Simulation summary

## trigonal ordered Hf1.5Ti0.5BiP in P3m1, no. 156, Sb-for-Bi substitution (next to 6 Hf), 1 in 8
hybrid DFT (HSE06) results
substitution energy: -0.7 eV

## Mg2Hg4Se3Te3 in P1, Cd substituting for Hg (site 3 of 4), 1 in 12
r2SCAN+SOC results
remark: doubtful: it includes the strain energy of another functional's geometry
substitution energy: -0.8 eV

## Cr5Ge3C in P63/mcm, Mo substituting for Cr (8-fold site), 1 in 20
DFT (PBEsol) results
substitution energy: 0.3 eV

## La2InBi5 in Cmmm, Sn substituting for In, 1 in 4
PET-OMat-S (machine-learned potential) results
substitution energy: -0.1 eV